Crystal; Symmetry; Case; Method; Remark; Result
Sc5PtNi4; P4/mmm; (101) surface, 9.3 Å film; WC; -; electronic density of states near the Fermi level (within about 0.2 eV) 0.724 states/eV per atom
GeHfS; #129; (100) face, 3.6 Å film; r2SCAN; doubtful: it includes the strain energy of another functional's geometry; surface energy per unit area 0.83 J/m2
Ge4Sb2SeTe5; #6; -; MACE-MPA-0 (machine-learned potential); doubtful: it includes the strain energy of another functional's geometry; excess enthalpy over a mechanical mixture of P21/m Ge2SbSe3 and P21/m Ge2SbTe3 -0.984 meV atom⁻¹
AlPd2Pt; #69; -; HSE06; -; electronic density of states near the Fermi level (within about 0.4 eV) 0.402 states/eV per atom
AlCa2Ge3Zn4; #115; Cd_Zn (site 3 of 3), 1 in 16; r2SCAN; -; substitution energy E_sub 0.57 eV
Ir2La3; #148; -; optB88-vdW; -; electronic density of states near the Fermi level (within about 0.4 eV) 0.816 states/eV per atom
Li2ZnGeO4; Pmn21; (010) surface, 11.0 Å film; PBEsol; -; surface energy per unit area 0.49 J/m2
As2Mg2Sr; #164; (11-20) face, 17.6 Å film; LDA; -; E_vac − E_VBM 4.45 eV